First-principles data

We ran r2SCAN molecular dynamics on the recoil ejection of AlCl from the surface of Cl-modified Al(111) (7.3 Cl nm⁻² added to the bare surface) (kick along the outward normal to the group fragment of 1 Al and 1 Cl as a whole with ligands that it shared with its neighbours, which has 8 Al-Al and 1 Cl-Al bonds to the surface and whose Al lies 5.72 Å below the highest atom, 0.83 nm² cell at 0 K, one trajectory after a recoil of 3.503 eV) and found that its rise of the fragment of 1 Al and 1 Cl (at 16.35 fs) is 0.52 Å, its rise of the fragment of 1 Al and 1 Cl (at 33.79 fs) is 1.03 Å, its rise of the fragment of 1 Al and 1 Cl (at 52.54 fs) is 1.52 Å, its rise of the fragment of 1 Al and 1 Cl (at 76.33 fs) is 2.06 Å, its rise of the fragment of 1 Al and 1 Cl (at 100.95 fs) is 2.54 Å and its rise of the fragment of 1 Al and 1 Cl (at 132.11 fs) is 3.03 Å.